Calculated properties

compound	symmetry	functional	result
Sn₃CuIr₄La₂	P4̄m2	DFT-r2SCAN	average Bader volume per La atom 21.6 Å^3; average Bader volume per Ir atom 24.3 Å^3; average Bader volume per Cu atom 14.2 Å^3; average Bader volume per Sn atom 18.4 Å^3
In₄Pd₄Ba	I4/m	DFT-r2SCAN	average Bader volume per Ba atom 32.0 Å^3; average Bader volume per Pd atom 25.4 Å^3; average Bader volume per In atom 20.8 Å^3
Sn₄Al₃AgBa₂	P4̄m2	DFT-r2SCAN	orbital-resolved DOS at EF for Ba 5d (eV⁻¹ per Ba atom) 0.22; orbital-resolved DOS at EF for Ag 4d (eV⁻¹ per Ag atom) 0.037; orbital-resolved DOS at EF for Al 3p (eV⁻¹ per Al atom) 0.19; orbital-resolved DOS at EF for Sn 5s (eV⁻¹ per Sn atom) 0.053; orbital-resolved DOS at EF for Sn 5p (eV⁻¹ per Sn atom) 0.31
Zn₃Au₄Hf	P4/mmm	DFT-r2SCAN	N(EF) 0.37 per eV per atom
V7Ru	I4/mmm	DFT-r2SCAN	calculated E_gap 0.00 eV
CoRhPt2	Cmmm	DFT-r2SCAN	free-carrier plasma energy without interband screening 7.06 eV; lowest bare plasma energy over all polarisations 6.53 eV; plasmonic quality factor −ε1/ε2 at 633 nm 0.78; solar absorptance αs (opaque) 24 %; VLT (10 nm film) 15 %; hyperbolic bandwidth 0.00 eV
CoLa₂GeO₆	R3̄	DFT-HSE06	calculated smallest direct band-gap energy Eg,dir 4.35 eV
Ga₃Rh₂Hf₃	P6̄2m	DFT-r2SCAN	resistivity–mean free path product along the worst axis 23.2 ×10⁻¹⁶ Ω m²
PdAg2Au6	C2/m	DFT-r2SCAN	formation energy per atom -0.02 eV per atom
Zr5TiCo6	C2/m	DFT-r2SCAN	ωp 2.92 eV; √⟨v_F²⟩ 3.22 ×10⁵ m/s; interconnect figure of merit ρλ 20.8 ×10⁻¹⁶ Ω m²; ωp,min 1.65 eV; largest principal plasma frequency 3.45 eV; ρλ along the most favorable axis 15.2 ×10⁻¹⁶ Ω m²
Bi₄Au₂Sr	Cmmm	r²SCAN+rVV10	hyperbolic bandwidth 0.00 eV; interband ε2 averaged over 800–2500 nm 49
Pb2ThCl8	Cm	r²SCAN+rVV10 shifted to the HSE06 gap	long-wavelength index of refraction 2.06; high-frequency dielectric constant 4.22; 589 nm refractive index 2.12; Δn(λ → ∞) 0.175; birefringence at 589 nm 0.195; Abbe coefficient 24
PtCaH₆	R3̄m	DFT-r2SCAN	Pt 5d electron count per atom (filled states) 8.8; occupied Pt 5d band centre relative to the VBM -3.51 eV; H 1s electron count per atom (filled states) 1.3; occupied H 1s band centre relative to the VBM -3.29 eV
C13H10N2O	P21	r²SCAN+rVV10	electron effective mass along a direction 18° from [100] 2.8 m0; electron effective mass at 18° from c* 4.3 m0; effective electron mass in the b direction 4.8 m0
InFe₆Y₁₂	Im3̄	DFT-r2SCAN	saturation magnetisation μ_0M_s 0.22 T; spin polarization at the Fermi level -12 %
VCoGe	Pnma	DFT-r2SCAN	nearest-neighbour Co–Ge distance 2.30 angstrom; nearest-neighbour V–Ge distance 2.58 angstrom